Computed values

* HfCu2Zn3 [P6_3/mmc, hexagonal]: r2SCAN meta-GGA unscreened plasma energy of free electrons 4.81 eV, least unscreened plasma energy over polarisations 3.87 eV, lowest plasmon 14.17 eV, plasmonic quality −ε1/ε2 at 633 nm 0.46, sunlight absorbed by an opaque piece 37 %, daylight through a 10 nm film 27 %